Calculated properties

compound, case, theory, remark, result
gas-phase reaction WF5(NHtBu) → WF5 + NHtBu, -, ωB97M(2)//PBE0-D3(BJ), not checked against measurements, bond dissociation enthalpy at 298 K 328.7 kJ/mol
an O vacancy near the interface of amorphous SiO2 on amorphous InGaZnO4 (model 2), "1.7 Å into the amorphous SiO2 from interface 1, at a site bonded to 2 Si, Fermi level at the VBM of amorphous InGaZnO4, against O2 molecules", HSE06, one site in one model; a nearby site is lower; a lower state of another sort isn't counted; includes a wider rearrangement of the stack; not converged with the cell's size; not checked against measurements, formation energy (charge +1) 3.91 eV